cubic aluminum nitride (AlN) (F-43m, no. 216), under (111)[-1-12] shear, all other stress components relaxed
functional: r²SCAN
remark: past the first instability in r2SCAN
shortest Al-N distance (among the unstrained crystal's neighbours, at the highest stress): 1.84 Å
longest Al-N distance (among the unstrained crystal's neighbours, at the highest stress): 2.01 Å